Calculated properties

| Compound | Case | Theory | Intensity-weighted average harmonic wavenumber [1/cm] |
|---|---|---|---|
| H–Si(100)(2×1) with one Si–H bond per dimer atom | band of the Si-H stretch of SiH bonded to three Si (4 modes per cell) at the reacting site before the step Si-H* + SiCl4 → Si-SiCl3* + HCl, 1.2 nm² per periodic cell | PBEsol | 2097 |